DFT results

crystal, system, functional, remark, result
"Ge(100)-(2×1) with SH-Ge-Ge-H dimers, all oriented the same way along the row", "reaction S-H* + Si2Cl6 → S-Si(SiCl3)Cl2* + HCl (first ligand exchange; SiCl3 = trichlorosilyl), surface cell area 1.28 nm²", r2SCAN+rVV10, not checked against measurements, "adsorption energy before reaction (negative if bound) -0.41 eV; energy of the separated products relative to the separated reactants 0.22 eV; reaction energy at the most stable site found, from separated reactants to separated products 0.01 eV; reaction energy from separated reactants to adsorbed products, before desorption 0.12 eV; E_des of the gaseous product 0.11 eV"
α-cristobalite SiO₂(101) terminated by 4.9 non-geminal single silanol groups per nm², "reaction O-H* + Co(EtCp)2 → O-Co(EtCp)* + EtCpH (first ligand exchange), surface cell area 1.63 nm²", r2SCAN+rVV10, not checked against measurements, "adsorption energy before reaction (negative if bound) -0.91 eV; reaction energy from separated reactants to adsorbed products, before desorption -0.23 eV"
amorphous Si3N4 with 4.3 NH2 and 4.3 NH per nm², "etch step (*N)3SiF + HF(g) → (*N)2SiF2 + *NH (HF breaking the Si-N back bond, with a neighbouring group of the surface as the proton's relay), at the Si that starts bonded to F at 1.61, N at 1.74, N at 1.74 and N at 1.75 Å, whose 1.74 Å bond breaks, 1.16 nm² cell", HSE06-D3(BJ)//r2SCAN+rVV10, "not checked against measurements; a proton is already shared or passed in the adsorbed state; one patch of a glass that a learned potential made; one site of one small amorphous model; the surface is metastable, as it has a lower form", reactant adsorption energy (negative if bound) -0.80 eV
slab of Si(111) whose top-layer atoms are each capped with one H, "etch step (*Si)GeBr3 + Br2(g) → *SiBr + GeBr4(g) (Br2 breaking the last Ge-Si back bond), 1.15 nm² supercell", rev-vdW-DF2//r2SCAN+rVV10, not checked against measurements, reactant adsorption energy (negative if bound) -0.44 eV; ΔE_rxn with reactants and products at infinite separation -1.68 eV
fluorine-passivated α-Al₂O₃(0001) with 15.3 fluorine atoms per nm², "ligand transfer F* + TaCl5 → Cl* + TaFCl4, which hands Cl to a top Al atom (originally bonded to 3 O and 3 F), surface unit cell of 1.37 nm²", HSE06-D3(BJ)//r2SCAN+rVV10, not checked against measurements, "adsorption energy before reaction (negative if bound) -0.55 eV; overall reaction energy for the lowest-energy surface structure found, separated reactants to separated products 0.76 eV"
"(-111) surface of monoclinic HfO₂, hydroxylated with 2.3 terminal and 2.3 bridging OH per nm²", "reaction O-H* + SiH3Me → O-SiH2Me* + H2 (first ligand exchange), 1.31 nm² surface cell", HSE06-D3(BJ)//r2SCAN+rVV10, not checked against measurements, reactant adsorption energy (negative if bound) -0.70 eV; reaction energy with reactants and products at infinite separation -1.08 eV; reaction energy from separated reactants to separated products at the most favorable site found -1.49 eV; reaction energy from isolated reactants to adsorbed products (before desorption) -1.30 eV; desorption energy E_des of the gaseous product 0.22 eV